Q: What does DFT-r2SCAN give for Ge3 O10 Ti2 (P1, No. 1)?
A: The formation energy is -2.39 eV per atom.